DFT results

According to DFT-r2SCAN, dissolved Hf in titanium diboride (P6/mmm, #191) (Δμ_i ≤ 0 and vacancy E_f ≥ 0 as the only bounds on the rich limits, no limits from other compounds) (remark: this method missed its lab check; may not be converged with the cell's size; this route is in doubt) has an equilibrium activation energy of diffusion by Ti vacancies, from its most stable site (Ti-rich) of 11.80 eV and an equilibrium activation energy of diffusion by Ti vacancies, from its most stable site (B-rich) of 8.43 eV.
According to optB86b-vdW on r2SCAN geometries, dissolved Zr in dititanium nitride (P42/mnm, #136) (Δμ_i ≤ 0 and vacancy E_f ≥ 0 as the only bounds on the rich limits, no limits from other compounds) (remark: the same calculation in r2SCAN missed its lab check) has an equilibrium activation energy of diffusion by Ti vacancies, from its most stable site (Ti-rich) of 6.06 eV and an equilibrium activation energy of diffusion by Ti vacancies, from its most stable site (N-rich) of 3.89 eV.
According to PBEsol on r2SCAN geometries, dissolved Bi in titanium monocarbide (Fm-3m, #225) (Δμ_i ≤ 0 and vacancy E_f ≥ 0 as the only bounds on the rich limits, no limits from other compounds) (remark: the same calculation in r2SCAN missed its lab check; this route is in doubt) has an equilibrium activation energy of diffusion by Ti vacancies, from its most stable site (Ti-rich) of 8.50 eV and an equilibrium activation energy of diffusion by Ti vacancies, from its most stable site (C-rich) of 6.70 eV.
According to DFT-r2SCAN, dissolved K in RuTi (Pm-3m) (rich limits set by the pure elements or spontaneous vacancies, ignoring other compounds) (remark: this method missed its lab check; may not be converged with the cell's size; this route is in doubt) has an equilibrium activation energy of diffusion by Ti vacancies, from its most stable site (Ru-rich) of 4.64 eV and an equilibrium activation energy of diffusion by Ti vacancies, from its most stable site (Ti-rich) of 7.05 eV.